DFT results

mBEEF predicts that Pt₂B (Pnnm) has a volume of 12.7 Å³ per atom.